Calculated properties

Calculations on ordered Sc<sub>0.75</sub>Al<sub>0.25</sub>N (#221) with revTPSS (remark: doubtful: it includes the strain energy of another functional's geometry) yield an E<sub>form</sub> of -1.71 eV atom⁻¹.
Calculations on the (100) face of rutile tin dioxide (#136) (t<sub>film</sub> = 7.2 Å) with PBE+D3(BJ) yield an ionization potential (IP) of 8.02 eV. Measurements on SnO2 (P42/mnm) find an ionisation energy of 8.6 eV.